compound	space group	method	remark	result	experiment
tetragonal BaSrTiO4 (barium strontium titanium oxide)	I4mm, no. 107	r2SCAN+rVV10	-	pressure coefficient of the mean refractive index 1.93 10⁻³ per GPa; maximum stress-optic coefficient 5.29 per TPa; maximum acousto-optic figure of merit M2 for longitudinal waves 1.89 10⁻¹⁵ s³/kg; max. Brillouin FOM (n⁷p²/ρv) 75.0 10⁻⁹ m² s/kg	-
tetragonal CuBe2BTe4	I-4, no. 82	r2SCAN	-	magnetic moment 0.00 Bohr magnetons per atom	-
O2-lithium cobalt dioxide	-	r2SCAN+U	-	magnetic moment 0.00 Bohr magnetons per atom	-
tetragonal SrCuSbF	P4/nmm, no. 129	PBEsol	-	electron-phonon resistivity at 300 K 39.3 μΩ-cm	-
monoclinic WOBr2	C2/m, no. 12	r2SCAN+rVV10	-	heat of formation -1.17 eV/atom	WOBr2 (phase not stated): formation enthalpy -1.444 eV/atom (single crystal)
tetragonal Y-Au-Tl compound Y2Au2Tl	P4/mbm, no. 127	r2SCAN	-	width of the energy window where the principal components of Re ε differ in sign 0.00 eV; chroma 5; lightness in CIE L*a*b* colour space 80; red–green coordinate a* 0.00; CIELAB yellow-blue coordinate b* 5; smallest principal value of ħω_p 3.13 eV	-
orthorhombic HfNiSi3 (hafnium nickel silicide)	Cmmm, no. 65	r2SCAN	-	magnetic moment 0.00 Bohr magnetons per atom	-
cubic NaReO3 (sodium rhenium oxide)	Pm-3m, no. 221	r2SCAN	-	square root of the Fermi-surface average of v_F² 6.16 10⁵ m/s	-
tetragonal SmBiV2O8 (samarium bismuth vanadium oxide)	I-4m2, no. 119	HSE06	4f levels left out	computed smallest direct band-gap energy Eg,dir 4.53 eV	-
tetragonal PrPt2B2C	I4/mmm, no. 139	r2SCAN+rVV10	-	transport spin polarisation Pt (negative for minority spin) 0.0 %; square root of the Fermi-surface average of v_F² 6.28 10⁵ m/s; lowest Drude plasma frequency in any crystal direction 5.06 eV; ρλ product 12.8 10⁻¹⁶ Ω m²; (ρλ)_min (best transport axis) 11.7 10⁻¹⁶ Ω m²; worst-axis ρλ product 13.5 10⁻¹⁶ Ω m²	-
tetragonal Lu3ScPb2Te2 (lutetium scandium lead telluride)	P4/mmm, no. 123	a learned potential, which relaxed it where DFT didn't	-	volume after relaxation with a machine-learning potential only 27.21 Å³ per atom; formation energy of the structure optimised solely with a machine-learnt potential -0.966 eV/atom; MLIP E_hull (MLIP-relaxed structure) 41 meV per atom	-
trigonal K2BH4	P3m1, no. 156	r2SCAN+rVV10	-	smallest principal value of ħω_p 0.24 eV; solar absorptance αs (flat surface) 57 %; plasmonic figure of merit −ε′/ε″ at 633 nm 0.00; R(633 nm) 41 %; visible light transmission (VLT) at 10 nm film thickness 77 %; polarization-dependent reflectance difference (633 nm) 14 points	-